First-principles data

When CoZn3O4 (space group Pmn2_1) is calculated with r2SCAN+U, the root mean square displacement (RMSD) of O along the crystallographic a axis at 298 K is 0.084 angstrom, the square root of the b-axis mean-square displacement of O at 298 K is 0.085 angstrom and the u_rms,∥c(O, 298 K) is 0.088 angstrom.
We ran r²SCAN on η-MgZn2 (space group P63/mmc) and found that its u_rms,∥c(Mg, 298 K) is 0.105 angstrom, its root mean square atomic displacement (Mg, ⊥ c, 298 K) is 0.103 angstrom, its u_rms,∥c(Zn, 298 K) is 0.099 angstrom and its root mean square atomic displacement (Zn, ⊥ c, 298 K) is 0.098 angstrom.